PBE gives Sc2AlGaO6 (Cm) ((010) biaxial strain, ε = +2.4%) a d_max from Ga to its first coordination shell of 1.974 Å and an out-of-plane strain ε_⊥ for the (010) orientation of -1.111 %.

PBE predicts that LaPdGa2 (Cmmm) (-2% uniaxial strain along [001]) has a d_max from Ga to its first coordination shell of 2.619 Å and an average lateral strain of 0.588 %.

PBE predicts that GaAlP2 (Cm) ((010) biaxial strain, ε = +3%) has a d_max from Ga to its first coordination shell of 2.454 Å and an out-of-plane strain ε_⊥ for the (010) orientation of -1.460 %.

PBEsol predicts that InGa2As3 (Imm2) (at a pressure of 0.5 GPa) has a d_max from Ga to its first coordination shell of 2.464 Å and a relative change in volume ΔV/V_0 of -0.780 %.

r²SCAN predicts that Ca5Ga2As6 (Pbam) ((100) biaxial strain, ε = -1.2%) has a d_max from Ga to its first coordination shell of 2.677 Å and an out-of-plane strain ε_⊥ for the (100) orientation of 0.534 %.

PBEsol predicts that Ga-I (uniaxial [010] strain of -1%) has a d_max from Ga to its first coordination shell of 2.793 Å and an average lateral strain of 0.282 %.

PBE gives Ga2AlAs3 (Imm2) a d_max from Ga to its first coordination shell of 2.491 Å.

PBE predicts that InGa2N3 (Cm) ((100) biaxial strain, ε = +1%) has a d_max from Ga to its first coordination shell of 2.054 Å and an out-of-plane strain ε_⊥ for the (100) orientation of -0.492 %.